DFT results

Q: What does r²SCAN give for Zn3BeSe2Te2 [Pmm2]?
A: The CBM effective mass is 0.15 m0.

Task: estimate the AM05 result for GaAgMg2Te4 [I-42m] (+1.5% uniaxial strain along [001]).
Answer: strain energy 1.155 meV/atom and σ_uniaxial (tensile > 0) 0.389 GPa

Q: What does PET-OMAD-S (machine-learned potential) give for GaCd2AgSe4 [I-42m]?
A: The E_form is -0.5 eV/atom.

Q: What does TASK give for NiTaAs [P-62m]?
A: The DOS near E_F (about ±0.2 eV) is 0.481 states/eV per atom.

Q: What does PET-MAD-S 1.6+D3(BJ) (machine-learned potential) give for chalcopyrite magnesium silicon nitride [I-42d] (at 20 GPa)?
A: The mean atomic volume is 9 Å3/atom.

Q: What does HSE give for HgMgLi2F6 [R3] (+3% uniaxial strain along [0001], other dimensions held)?
A: The calculated smallest direct gap is 5.094 eV.

Q: What does GGA-PBEsol give for Na5H4F [R-3m]?
A: The bulk modulus B is 28 GPa.

Task: estimate the PET-OMAD-S (machine-learned potential) result for GaCuMg2Se4 [I-42m].
Answer: min. optical phonon freq. at Γ (imag. as negative) 65.19 cm^-1, average lattice thermal conductivity at room temperature 5.390 W m⁻¹ K⁻¹, κ_L (⊥ c, 300 K) 5.724 W m⁻¹ K⁻¹, lattice thermal conductivity κ_L along c at room temperature 4.722 W m⁻¹ K⁻¹ and isotopically pure lattice thermal conductivity κ_pure at room temperature, averaged over x, y and z 5.497 W m⁻¹ K⁻¹

Q: What does HISS give for Ca2Nb2O7 (calcium pyroniobate) [Cmc2_1] (on the lattice of Sr2Nb2O7)?
A: The calculated smallest direct gap is 5.404 eV.

Task: estimate the MS0 result for Co2VTiP2 [P-4m2].
Answer: mean atomic volume 13 Å3/atom

Task: estimate the HSE result for CuNb2C [R-3m].
Answer: calculated E_gap 0.0 eV

Q: What does BKS (force field) give for α-cristobalite silicon dioxide (+3% uniaxial strain along [001], other dimensions held)?
A: The strain energy is 1.580 meV/atom and the σ_uniaxial (tensile > 0) is 1.231 GPa.

Q: What does PET-OMat-S (machine-learned potential) give for GaPt2Mg [P4/mmm]?
A: The min. optical phonon freq. at Γ (imag. as negative) is 70.96 cm^-1.

Q: What does HSE give for Cu2CdSiSTeSe2 [Cm]?
A: The E_form is -0.5 eV/atom.

Q: What does HSE06+BSE give for Ba3V2O8 [R-3m] (+1.5% uniaxial strain along [1-100]) (remark: doubtful: the result may have an error that comes from the set-up or the analysis)?
A: The energy of the lowest optically active exciton is 4.005 eV.

Q: What does GGA-PBEsol give for PdPtAl2 [P4/mmm]?
A: The min. optical phonon freq. at Γ (imag. as negative) is 74.81 cm^-1.

Q: What does SCAN+rVV10 give for Hf2SrBaO6 [R3] (at 5 GPa)?
A: The mean atomic volume is 15 Å3/atom.

Q: What does LDA give for TaNbAsP [Cm]?
A: The E_form is -0.9 eV/atom.

Q: What does HSE12s give for SrAl2S2Se2 [Cccm]?
A: The mean atomic volume is 25 Å3/atom.

Task: estimate the AM05 result for Al2Mn2YC [P4/mmm].
Answer: DOS near E_F (about ±0.4 eV) 0.565 states/eV per atom, spin polarisation near the Fermi level -13.49 % and largest atomic spin magnetic moment 1.003 Bohr magnetons

Q: What does GGA-PBEsol give for HgLi2GeTe4 [I-42m]?
A: The mean atomic volume is 30 Å3/atom.

Task: estimate the SevenNet-0 (machine-learned potential) result for In2Ti2O7 [C2/m].
Answer: mean atomic volume 14 Å3/atom

Q: What does AM05 give for Pd2LiSn [Fm-3m]?
A: The DOS near E_F (about ±0.2 eV) is 0.396 states/eV per atom and the average electron speed at the Fermi level is 8.740 10⁵ m/s.

Task: estimate the GGA-PBEsol result for ordered Mg0.5Cd0.5Cu [Fm-3m].
Answer: calculated E_gap 0.0 eV